DFT results

| Compound | Case | Functional | Remark | Result |
|---|---|---|---|---|
| wurtzite gallium nitride | boron–calcium defect pair (B_{Ga}–Ca_{Ga}), net spin 2 μB at charge +1 and 1 μB at charge 0 | HSE06 | the same atoms are lower as another defect; such energies were too low in their lab check | vertical emission energy if radiative (electron capture at charge +1) 2.53 eV; vertical photoionization energy (hole release from charge +1) 0.68 eV |
| Ta(110) (clean surface) | S atom (bonded to 4 Ta of the surface) of reacted H2S (split into S (on Ta) and 2 × H (on Ta)), coverage 0.81 per nm² | RPBE ΔSCF on r²SCAN+rVV10 geometries | not checked against measurements; other products may be lower | core-level S 2p3/2 binding-energy shift (relative to S bonded to 2 H in gaseous H2S, after adding the adsorbate-free surface's work function) -3.99 eV |
| the aqueous oxidation of the Si-Si bond of Si(SiH3)2F-SiH3 (a cluster model of silicon) by H2O2 with NH3 | 3 further explicit waters, etchant at 1 mol/L, its parts already together, multistep oxidation | ωB97M-V/SMD//B3LYP-D4 | this method missed its lab check; in ωB97M-V/SMD it lies below a neighboring minimum, so is no barrier from that side | Gibbs energy of the first transition state relative to the separated reactants (Si-O forms and H transfer, 25 °C) 22.2 kJ/mol |
| elementary step Al(CH3)2Cl* → Al(CH3)Cl* + CH3* over the Al termination of Al3Ta(110) in the presence of preadsorbed bromine (7.2 atoms/nm²) | 1.4 nm² cell | rev-vdW-DF2 | this method missed its lab check on clean surfaces' barriers; the barrier may be far too high, as the path may not begin at the reactant's lowest pose; the surface itself rearranges; counts from the reactant's rearranged layer; the top may be too high, as its layer is in a higher form than the reactant's; may include a further rebuilding of the surface; it binds differently on the clean surface; the clean surface's value is doubtful | energy of the transition state less that on the clean surface, both relative to the gas 1.86 eV |